Task: estimate the r2SCAN+rVV10 result for K4AuBr2Cl (P2/m, monoclinic).
Answer: field gradient Vzz (Au) 1.61 ×10²¹ V/m², field gradient's asymmetry (Au) 0.25, quadrupole coupling size (Au) 21.3 MHz and highest NQR line (Au) 10.7 MHz

Q: What does DFT (r2SCAN) give for MgAuGa5 (P4/mmm, tetragonal)?
A: The field gradient Vzz (Au) is 6.52 ×10²¹ V/m² and the field gradient's asymmetry (Au) is 0.00.

Task: estimate the DFT (r2SCAN) result for Pd9PtZn2 (P4/mmm, tetragonal).
Answer: field gradient Vzz (Pt) -6.89 ×10²¹ V/m² and field gradient's asymmetry (Pt) 0.00

Task: estimate the r2SCAN+rVV10 result for AuHg3Br (R-3m, rhombohedral).
Answer: quadrupole coupling size (Hg) 372 MHz and highest NQR line (Hg) 188 MHz

Task: estimate the DFT (r2SCAN) result for ZrTiNb (I212121, orthorhombic).
Answer: field gradient Vzz (Zr) 6.50 ×10²¹ V/m², field gradient's asymmetry (Zr) 0.17, quadrupole coupling size (Zr) 27.6 MHz, highest NQR line (Zr) 8.24 MHz, field gradient Vzz (Ti) 2.58 ×10²¹ V/m² and field gradient's asymmetry (Ti) 0.83

Task: estimate the r2SCAN+rVV10 result for the 197Au Mössbauer effect in Rb2AuTaS4 (Fddd, orthorhombic).
Answer: quadrupole splitting (Au) -1.65 mm/s, field gradient Vzz (Au) -15.4 ×10²¹ V/m² and field gradient's asymmetry (Au) 0.21

Q: What does r2SCAN with HSE06 band edges give for a calcium-on-aluminum antisite (Ca_{Al}) in Ca2Al2O5 (Fmmm, orthorhombic) (8g position, fractional coordinates 0.32, 0, 0, growth environment where the defect forms most readily) (remark: further charges may be stable)?
A: The formation energy with Fermi level in mid gap is 0.58 eV.

Q: What does r2SCAN+rVV10 give for Ba2IrAuN (P4/mmm)?
A: The daylight through a 10 nm film is 41 %.

Task: estimate the r2SCAN with HSE06 band edges result for a nitrogen-on-oxygen antisite (N_{O}) in Zn4P6ON12 (I-43m, cubic) (atomic chemical potentials pinned by the products of host decomposition) (remark: further charges may be stable).
Answer: formation energy with Fermi level in mid gap 0.63 eV

Q: What does r2SCAN+SOC give for TaMnFe2C (P4/mmm, tetragonal)?
A: The orbital moments (spins along c, Ta) is -0.004 μB, the orbital moments (spins along c, Mn) is 0.020 μB and the orbital moments (spins along a, Mn) is 0.001 μB.

Q: What does DFT (r2SCAN) give for NaLi2Cu2O4 (C2/m, monoclinic)?
A: The net moment is 0.00 μB per atom.

Task: estimate the DFT (r2SCAN) result for AgPtAuO4 (Imma, orthorhombic).
Answer: field gradient Vzz (Au) -16.1 ×10²¹ V/m², field gradient's asymmetry (Au) 0.96, quadrupole coupling size (Au) 213 MHz and highest NQR line (Au) 122 MHz